First-principles data

Sn₂GeS₆ [R-3], under 4 GPa pressure by DFT-HSE06 -> calculated band gap Eg 1.8 eV
manganese palladium platinum oxide MnPdPtO₆ [P-31c] by revPBE0 -> calculated band gap Eg 3.1 eV
potassium hypomanganate (K₃MnO₄) [I-42m] by DFT-HSE06 -> calculated band gap Eg 3.8 eV
In₃Ga₃P₂As₄ [P3m1] by TPSSh -> calculated band gap Eg 0.7 eV
uranium cobalt germanide UCo₂Ge₂ [I4/mmm] by DFT-HSE06 -> calculated band gap Eg 0.0 eV; vs lab value: band gap = 0 eV (LT, ThCr2Si2 type, a metal, no gap)
V2GaSi [P63/mmc] by r2SCAN+rVV10 -> calculated band gap Eg 0.0 eV
scandium gallium fluoride ScGaF₆ [R-3] by evGW@r2SCAN -> calculated band gap Eg 13.0 eV
ordered SnHgSe₀.₅Te₁.₅ [Cmmm] by DFT-PBEsol -> calculated band gap Eg 0.0 eV
LaScAg₂Cd₂As₄ [P3m1] by DFT-HSE06 -> calculated band gap Eg 1.0 eV
Nb5WCo4 [P4/mmm], +0.75% uniaxial strain along [001] by DFT-r2SCAN -> calculated band gap Eg 0.0 eV
Bi2Sb4SeTe8 [P3m1], +4.5% shear strain between [1-100] and [11-20] by HSE06+D3 -> calculated band gap Eg 0.4 eV
manganese iridium oxide MnIrO₄ [P2/m] by MS-B86bl (remark: doubtful) -> calculated band gap Eg 0.0 eV